{"compound": "zinc-blende GaAs", "space_group": "F-43m", "system": "Ga on the As site paired with Zn at the Ga position (GaAs–ZnGa), charge -1, atom: As with 1 Zn at 2.39 Å and 3 Ga at 2.44 to 2.46 Å, 2.4 Å from the defect", "method": "r2SCAN ΔSCF", "remark": "such values missed their lab check; one k-point can split like atoms by about 0.3 eV", "As 3d core-level binding energy shift from the defect-free crystal [eV]": -0.34, "initial-state As 3d binding-energy shift with respect to the pristine crystal [eV]": -0.34, "final-state contribution to the As 3d core-level shift relative to the perfect crystal [eV]": 0.00}